DFT results

L12 ThIn3 by phonons alone in r2SCAN, at 300 K => electron MFP at 300 K 12.5 nm
tetragonal LiPd5P (P4/mmm) by phonons alone in PBEsol, at 300 K => electron MFP at 300 K 11.3 nm